DFT results

r2SCAN meta-GGA run on ordered Ti2Te2.5S0.5 (C2/m) (remark: metallic, and in good metals electrons carry most of the heat) finished: bulk-to-shear modulus ratio = 1.42, vl = 4.09 km/s, transverse acoustic velocity = 2.47 km/s, mean sound speed = 2.73 km/s, Debye temp. = 283 K, lower limit of lattice thermal conductivity = 0.61 W m⁻¹ K⁻¹
r²SCAN+rVV10 run on Cs4TlCl6 (R-3) finished: heat of formation = -2.00 eV/atom
r²SCAN+rVV10 run on C16H17NO2S (P-1) finished: magnitude of the S quadrupole coupling constant = 5.11 MHz, maximum sulfur nuclear quadrupole resonance (NQR) frequency = 2.62 MHz
r²SCAN+rVV10 run on Rb4NpSe5 (I4) finished: Fermi-level density of states = 0.56 per eV per atom